Simulation summary

DFT (PBEsol) run on Mg₂HgZnTe₄ (space group Cm) finished: density = 5.306 g/cm³, mean distance to the nearest neighbour = 2.715 Å, lattice constant a = 16.68 Å, lattice constant b = 4.496 Å, lattice constant c = 7.777 Å, β of the conventional cell = 117.7 °